Computed values

| compound | space group | case | theory | result | experiment |
|---|---|---|---|---|---|
| CdSnZn2Te4 | I-4 | - | r2SCAN+rVV10 | energy of formation -0.3 eV per atom | - |
| Pd5SnTe2 | I4/mmm, No. 139 | - | r2SCAN+D3(BJ) | volume 20 Å³ per atom | - |
| BaCuSF | P4/nmm, No. 129 | (100) facet, t_film = 8.1 Å | DFT (r2SCAN) | theoretical smallest direct gap 2.177 eV | BaCuSF (P4/nmm): band gap 3.2 eV (298 K, bulk sample, undoped) |
| Hf7ZrSi8 | Cm, No. 8 | - | PET-MAD-S 1.6 (machine-learned potential) | energy of formation -0.9 eV per atom | - |